Calculated properties

With r²SCAN, we obtain for NiAl (CsCl structure) Σ3 (112)[1$\bar{1}$0] STGB containing interstitial H (segregant areal density 4.98 nm^-2) a nearest-neighbor H-Ni distance (shortest) of 1.58 Å, a H solute Bader net charge of -0.62 e and a normal expansion relative to the clean grain boundary of 0.06 Å.